Simulation summary

Compound & Space group & System & lab value & Functional & Remark & Result \\
\hline
β-PbO2 & P42/mnm & Cu at the Pb position, substituted fraction x = 1/8 & - & r2SCAN & - & substitution energy E_sub 3.5 eV \\
kesterite Cu2ZnSiS4 & I-4 & - & - & HSE06 & - & electron band mass 0.25 m0 \\
tetragonal TiPd6Bi & P4/mmm & neutral Ti on the Bi site, 32-atom cell, chemical potentials of the pure elements & - & r2SCAN+D3(BJ)-ATM & - & formation energy E_f -1.4 eV \\
orthorhombic ZnSiN2 & Pna21 & Ag substituting for Zn, 1 in 8 & - & r2SCAN+D4 & - & net spin magnetic moment per cell 1 μ_B; max. atomic spin moment m_s 0.266 μ_B \\
Co2P & P-62m & Au substituting for Co (4-fold site), 1 in 18 & - & rMS-RPBEl & - & density of states N(E) averaged over approximately E_F ± 0.4 eV 0.562 states/eV per atom; spin polarization P close to the Fermi level -46.26 %; net spin magnetic moment per cell 7.906 μ_B; max. atomic spin moment m_s 1.138 μ_B \\
tetragonal K2MgGeSe4 & I-42m & - & - & MACE-MPA-0 (machine-learned potential) & - & Hill shear modulus 5.79 GPa; Young's modulus (Voigt–Reuss–Hill average) 15.81 GPa; elastic tensor component C11 28.75 GPa; elastic tensor component C12 12.75 GPa; elastic tensor component C13 8.57 GPa; elastic tensor component C33 67.97 GPa \\
Mg2ScNbO6 & R3 & Hf substituting for Nb, 1 in 4 & - & r2SCAN & - & lattice constant a 5.214 Å; c-axis lattice parameter 14.10 Å; avg. dopant–NN distance (6 neighbors) 2.086 Å; relative change in mean atomic volume 0.857 % \\
Bi2Sb2Se3Te3 & - & neutral Bi-on-Te antisite (3-fold site) in a sheet, 20-atom cell & - & HSE06 & - & vertical height h between the lowest and highest atoms 7.921 Å; average nearest-neighbor outward relaxation at the defect site -0.098 Å; max. displacement of host atoms 0.391 Å \\
orthorhombic ordered Cd0.8Hg0.2S0.6Se0.4 & Imm2 & - & - & PET-MAD-S 1.6 (machine-learned potential) & - & Hill shear modulus 14.50 GPa; Young's modulus (Voigt–Reuss–Hill average) 39.92 GPa; isotropic Poisson ratio (VRH) 0.376; polycrystalline longitudinal sound velocity 3.617 km/s; polycrystalline shear wave velocity 1.611 km/s; Debye temperature from elastic wave velocities 180.7 K \\
rhombohedral La8GeP3Te4 & R-3m & Br at the Te position (site 1 of 2), substituted fraction x = 1/8 & - & r2SCAN-L & - & density of states N(E) averaged over approximately E_F ± 0.4 eV 0.420 states/eV per atom \\
CaF2-type NiSi2 & - & Sc at the Ni position, substituted fraction x = 1/8 & - & r2SCAN & - & lattice constant a 5.489 Å; avg. dopant–NN distance (8 neighbors) 2.598 Å; relative change in mean atomic volume 5.672 % \\
monoclinic ordered Hf0.6Zr0.4SSe & Cm & - & - & HSE06+D3(BJ) & doubtful & electron band mass 0.55 m0 \\
orthorhombic BaRu2Ge2 (100) surface & Fddd & 7.9 Å thick layer & - & AM05 & doubtful: it includes the strain energy of another functional's geometry & E_surf 1.4 J/m^2 \\
monoclinic SrMg8Zn4 & C2/m & neutral Mg on the Zn site, 26-atom cell, chemical potentials of the pure elements & - & optB88-vdW & doubtful: it includes the strain energy of another functional's geometry & formation energy E_f 0.4 eV \\
tetragonal MoIr (101) surface & P4/mmm & 8.9 Å thick layer & - & LDA & doubtful: it includes the strain energy of another functional's geometry & E_surf 2.9 J/m^2 \\
OII-HfO2 & - & Cu at the Hf position, 12.5% Cu-doped & undoped HfO2 (amorphous): band gap 5.7 eV (electron energy loss spectroscopy) & HSE06 & - & computed maximum gap around the Fermi energy 3.390 eV; computed HOMO-LUMO gap 1.341 eV; net spin magnetic moment per cell 1 μ_B; max. atomic spin moment m_s 0.443 μ_B \\
monoclinic ordered CdS0.6Se0.4 & C2 & Ag at the Cd position (site 1 of 3), substituted fraction x = 1/15 & - & PBEsol & - & substitution energy E_sub 1.9 eV \\
trigonal PtNi3Cu2Al4 (11-20) surface & P3m1 & 8.0 Å thick layer & - & HSE06 & - & computed electronic band gap 0.0 eV \\
tetragonal AgGa6Sn & P4/mmm & Cu at the Ag position, substituted fraction x = 1/4 & - & PET-MAD-S 1.6 (machine-learned potential) & - & substitution energy E_sub 0.1 eV \\
Zr2NbIn & - & slab cut parallel to the (110) plane, roughly 12 Å in thickness, outermost In sites occupied by Al & - & HSE06 & - & computed electronic band gap 0.0 eV \\
monoclinic KGeH3 & P21/m & Sb at the Ge position, substituted fraction x = 1/6 & - & r2SCAN+rVV10 & - & computed maximum gap around the Fermi energy 1.567 eV; computed HOMO-LUMO gap 0.496 eV \\
monoclinic MnRuRh2Ga2 & Cm & - & - & HSE06 & - & density of states N(E) averaged over approximately E_F ± 0.4 eV 0.332 states/eV per atom; spin polarization P close to the Fermi level 31.76 %; max. atomic spin moment m_s 4.191 μ_B \\
trigonal Hf2PtS6 & P-3m1 & As at the S position (site 3 of 3), substituted fraction x = 1/24 & - & rVV10 & - & substitution energy E_sub 2.8 eV \\
monoclinic ordered SnSe0.25S0.25Te0.5 & Pm & - & - & r2SCAN & - & direction-averaged hole mass m_h (harmonic mean) 0.370 m0; Hill shear modulus 14.09 GPa; Young's modulus (Voigt–Reuss–Hill average) 34.63 GPa; excess enthalpy over a mechanical mixture of Pmc21 Sn2STe and Pmc21 Sn2SeTe 0.563 meV per atom; isotropic Poisson ratio (VRH) 0.229; polycrystalline longitudinal sound velocity 2.655 km/s \\
cubic Cs2GeBr6 (110) surface & Fm-3m & 11.3 Å thick layer & - & PBEsol+D3 & - & electron affinity 5.0 eV \\
hexagonal Sc3RuGa2Al3 & P-62m & - & - & MACE-MPA-0 (machine-learned potential) & - & lowest optical-branch frequency at the BZ center (negative for an imaginary mode) 110.9 1/cm \\
tetragonal Ir5Pt (110) surface & P4/mmm & 3.8 Å thick layer & - & r2SCAN & - & computed electronic band gap 0.0 eV \\
orthorhombic W2MoVO8 & Cmmm & - & - & PET-OMat-S (machine-learned potential) & doubtful: it relaxed to a cell whose proportions differ from the given one's by over 8% & lowest optical-branch frequency at the BZ center (negative for an imaginary mode) 119.9 1/cm \\
trigonal ordered HfS1.5Se0.5 & P3m1 & neutral vacant S site (site 3 of 3), periodic cell with 24 atoms & - & rev-vdW-DF2 & doubtful: the moment doesn't fit the electron count, so bands are partly filled on this k-mesh & net spin magnetic moment per cell 1.087 μ_B; max. atomic spin moment m_s 0.141 μ_B \\
rhombohedral In3Ga4P3As4 & R3m & Ge at the In position (next to 4 As), substituted fraction x = 1/9 & - & LDA & - & computed HOMO-LUMO gap 0.000 eV \\
rhombohedral SrBi2O4 & R-3m & ultrathin sheet, 1-layer & - & r2SCAN+D3(BJ) & - & energy of cleavage 0.3 J/m^2 \\
monoclinic Ca2Ge3O8 (110) surface & C2/m & 5.1 Å thick layer & - & r2SCAN & - & E_surf 0.9 J/m^2 \\